Calculated properties

* ZnInGaO4 (space group R3m), W on In's site: HSE06 (remark: spin-orbit coupling matters here, and is left out; less sure for a partly filled d or f shell; the host's gap may be too narrow) transition level above valence band (+3/+2) 1.91 eV, transition level below conduction band (+3/+2) 1.12 eV, transition level above valence band (+2/+1) 2.67 eV, transition level below conduction band (+2/+1) 0.37 eV
* native oxide of Co metal (wurtzite CoO(0001) model, 5.7 bridging OH groups per nm²), reaction OH* + BuPO3H2 → O2P(OH)Bu* + H2O (BuPO3H2 = butylphosphonic acid), 1.40 nm² cell: r²SCAN+rVV10 length of the new Co-O bond in the product 2.17 Å